Computed values

formula	space group	case	functional	remark	result
magnetite (Fe3O4)	Fd-3m	Re dopant on a Fe site (6-fold site), 16.7% Re	LDA+SOC	doubtful	density of states N(E) averaged over approximately EF ± 0.4 eV 0.887 states/eV per atom; total magnetic moment per cell 19.06 μ_B; largest atomic spin magnetic moment 3.535 μ_B; maximum absolute site-resolved orbital moment m_orb 0.108 μ_B
ZrNb2P	Cmcm	-	HSEsol	-	density of states N(E) averaged over approximately EF ± 0.4 eV 0.354 states/eV per atom
Ti2WTa2C5	R3m	neutral C-site vacancy (next to 3 Ta and 3 W), 40-atom cell	HISS	-	density of states N(E) averaged over approximately EF ± 0.4 eV 0.253 states/eV per atom
Ti2Mo2C3	R-3m	-	HSE06 hybrid DFT	-	density of states N(E) averaged over approximately EF ± 0.4 eV 0.243 states/eV per atom
Ba2YCu4O8	Cmmm	Li substituting for Cu (site 1 of 2), 12.5% Li	r2SCAN+SOC	-	density of states N(E) averaged over approximately EF ± 0.4 eV 0.266 states/eV per atom
Ca2Ir4Ga3Al	P-4m2	neutral Ca-site vacancy, 30-atom cell	HSE06 hybrid DFT	-	density of states N(E) averaged over approximately EF ± 0.4 eV 0.319 states/eV per atom
NbMoW6	Pmmm	-	DFT (PBEsol)	-	density of states N(E) averaged over approximately EF ± 0.4 eV 0.449 states/eV per atom
NiSi	Pmmn	Co dopant on a Si site, 6.25% Co	DFT (PBEsol)	-	density of states N(E) averaged over approximately EF ± 0.4 eV 0.313 states/eV per atom; spin polarization ratio near the Fermi energy -12.82 %; total magnetic moment per cell 1.056 μ_B; largest atomic spin magnetic moment 0.803 μ_B